When ordered Hf0.5Ti0.5Te2 (P2/m) is calculated with rVV10, the lowest q = 0 optical phonon frequency ν_opt (minus sign if imaginary) is 59.19 cm^-1.

When AlMoNi2 (P4/mmm) is calculated with WC, the lowest q = 0 optical phonon frequency ν_opt (minus sign if imaginary) is 162.5 cm^-1.

We ran rVV10 on Hf3TiS3Se5 (Pm) and found that its lowest q = 0 optical phonon frequency ν_opt (minus sign if imaginary) is -142.3 cm^-1.

We ran PBEsol on Mo2V7W2 (C2/m) and found that its lowest q = 0 optical phonon frequency ν_opt (minus sign if imaginary) is 130.3 cm^-1.

When Nb3Rh7 (C2/m) is calculated with PBEsol, the lowest q = 0 optical phonon frequency ν_opt (minus sign if imaginary) is 107.7 cm^-1.

When Sn2Ge3SeTe4 (R3m) is calculated with PBEsol, the lowest q = 0 optical phonon frequency ν_opt (minus sign if imaginary) is 38.49 cm^-1.

We ran PET-OMat-S (machine-learned potential) on ordered Cd0.8Hg0.2S0.8Te0.2 (Imm2) and found that its lowest q = 0 optical phonon frequency ν_opt (minus sign if imaginary) is 26.81 cm^-1.

When La2O6PtZn (R-3) is calculated with PBEsol, the lowest q = 0 optical phonon frequency ν_opt (minus sign if imaginary) is 40.84 cm^-1.